DFT results

B1 YS by DFT-r2SCAN -> perceptual lightness L* 91, CIELAB red-green coordinate a* -5, CIELAB b* (+ yellow, − blue) 29, C* (CIELAB color) 30
Mg2Pt5Cu (I4/mmm, No. 139) by DFT-r2SCAN -> perceptual lightness L* 82, CIELAB red-green coordinate a* -1, CIELAB b* (+ yellow, − blue) -1, C* (CIELAB color) 1
Ti2Ni2Al (P42/mnm, No. 136) by DFT-r2SCAN -> perceptual lightness L* 81, CIELAB red-green coordinate a* 1, CIELAB b* (+ yellow, − blue) 1, C* (CIELAB color) 2
Pt2AgAu (P4mm, No. 99) by DFT-r2SCAN -> perceptual lightness L* 84, CIELAB red-green coordinate a* 0.00, CIELAB b* (+ yellow, − blue) 4, C* (CIELAB color) 4
Ti2CrCo (Fm-3m, No. 225) by DFT-r2SCAN -> perceptual lightness L* 76, CIELAB red-green coordinate a* 3, CIELAB b* (+ yellow, − blue) 2, C* (CIELAB color) 3
Sc2PdGe (Fm-3m, No. 225) by DFT-r2SCAN -> perceptual lightness L* 67, CIELAB red-green coordinate a* 0.00, CIELAB b* (+ yellow, − blue) 2, C* (CIELAB color) 2
La2PdGe3 (Pmm2, No. 25) by DFT-r2SCAN -> perceptual lightness L* 76, CIELAB red-green coordinate a* 0.00, CIELAB b* (+ yellow, − blue) 3, C* (CIELAB color) 3
Y8ZnTe4Se3 (R-3m, No. 166) by r2SCAN+rVV10 -> perceptual lightness L* 59, CIELAB red-green coordinate a* 5, CIELAB b* (+ yellow, − blue) 7, C* (CIELAB color) 9
Fe2Zn3 (I4/mmm, No. 139) by DFT-r2SCAN -> perceptual lightness L* 78, CIELAB red-green coordinate a* 4, CIELAB b* (+ yellow, − blue) 4, C* (CIELAB color) 6
Ba2SbS3 (Immm, No. 71) by r2SCAN+rVV10 -> perceptual lightness L* 56, CIELAB red-green coordinate a* 3, CIELAB b* (+ yellow, − blue) 10, C* (CIELAB color) 10
Sc2Pt4AlSi3 (P-4m2, No. 115) by DFT-r2SCAN -> perceptual lightness L* 73, CIELAB red-green coordinate a* 3, CIELAB b* (+ yellow, − blue) 3, C* (CIELAB color) 4
La2Pt9Zn (Cmmm, No. 65) by DFT-r2SCAN -> perceptual lightness L* 82, CIELAB red-green coordinate a* -1, CIELAB b* (+ yellow, − blue) 4, C* (CIELAB color) 4
La2PtAl6Si4 (R-3m, No. 166) by DFT-r2SCAN -> perceptual lightness L* 74, CIELAB red-green coordinate a* 5, CIELAB b* (+ yellow, − blue) 0.00, C* (CIELAB color) 5
V6Mo5Al (Immm, No. 71) by DFT-r2SCAN -> perceptual lightness L* 82, CIELAB red-green coordinate a* 1, CIELAB b* (+ yellow, − blue) 2, C* (CIELAB color) 3
PdTiO4 (Cmmm, No. 65) by DFT-r2SCAN -> perceptual lightness L* 67, CIELAB red-green coordinate a* 0.00, CIELAB b* (+ yellow, − blue) -3, C* (CIELAB color) 3
Ba2Au15In2 (R-3m, No. 166) by DFT-r2SCAN -> perceptual lightness L* 82, CIELAB red-green coordinate a* 5, CIELAB b* (+ yellow, − blue) 11, C* (CIELAB color) 12
CaInTe2 (P4/mmm) by r2SCAN+rVV10 -> perceptual lightness L* 66, CIELAB red-green coordinate a* -1, CIELAB b* (+ yellow, − blue) 7, C* (CIELAB color) 7
MgZr3Rh2 (P4mm, No. 99) by DFT-r2SCAN -> perceptual lightness L* 77, CIELAB red-green coordinate a* 2, CIELAB b* (+ yellow, − blue) -2, C* (CIELAB color) 3
Ca5AgIn4 (P4/mmm, No. 123) by DFT-r2SCAN -> perceptual lightness L* 80, CIELAB red-green coordinate a* 7, CIELAB b* (+ yellow, − blue) 4, C* (CIELAB color) 8
Fe2CuGa (P4/mmm, No. 123) by DFT-r2SCAN -> perceptual lightness L* 80, CIELAB red-green coordinate a* -2, CIELAB b* (+ yellow, − blue) 3, C* (CIELAB color) 3
Y2ScAl (Imm2, No. 44) by DFT-r2SCAN -> perceptual lightness L* 78, CIELAB red-green coordinate a* -1, CIELAB b* (+ yellow, − blue) 1, C* (CIELAB color) 1
Ca2Pd3Sb4 (I4/mmm, No. 139) by DFT-r2SCAN -> perceptual lightness L* 77, CIELAB red-green coordinate a* 3, CIELAB b* (+ yellow, − blue) 19, C* (CIELAB color) 20
Nb14PtSn (Cmmm, No. 65) by DFT-r2SCAN -> perceptual lightness L* 82, CIELAB red-green coordinate a* 1, CIELAB b* (+ yellow, − blue) 6, C* (CIELAB color) 6
Y4MgRh2Cu (P4/mmm) by DFT-r2SCAN -> perceptual lightness L* 68, CIELAB red-green coordinate a* 0.00, CIELAB b* (+ yellow, − blue) -4, C* (CIELAB color) 4
BaRhIrCu (R3m) by DFT-r2SCAN -> perceptual lightness L* 76, CIELAB red-green coordinate a* -1, CIELAB b* (+ yellow, − blue) 0.00, C* (CIELAB color) 1
Ta2MoTe6 (C2/m) by r2SCAN+rVV10 -> perceptual lightness L* 69, CIELAB red-green coordinate a* -2, CIELAB b* (+ yellow, − blue) 0.00, C* (CIELAB color) 2
LaYMgZn (F-43m) by DFT-r2SCAN -> perceptual lightness L* 78, CIELAB red-green coordinate a* 4, CIELAB b* (+ yellow, − blue) -2, C* (CIELAB color) 4
Cu3CoS4 (I-42m, No. 121) by DFT-r2SCAN -> perceptual lightness L* 75, CIELAB red-green coordinate a* 1, CIELAB b* (+ yellow, − blue) 12, C* (CIELAB color) 12
Ir4SiP (P4/mmm, No. 123) by DFT-r2SCAN -> perceptual lightness L* 73, CIELAB red-green coordinate a* 19, CIELAB b* (+ yellow, − blue) 7, C* (CIELAB color) 20
TaRh2Pt4 (C2/m, No. 12) by DFT-r2SCAN -> perceptual lightness L* 85, CIELAB red-green coordinate a* 1, CIELAB b* (+ yellow, − blue) 3, C* (CIELAB color) 3
Y3Ni7Zn2 (R-3m) by DFT-r2SCAN -> perceptual lightness L* 82, CIELAB red-green coordinate a* 1, CIELAB b* (+ yellow, − blue) 6, C* (CIELAB color) 6
Pd3Cu (Pm-3m) by DFT-r2SCAN -> perceptual lightness L* 86, CIELAB red-green coordinate a* 0.00, CIELAB b* (+ yellow, − blue) 2, C* (CIELAB color) 2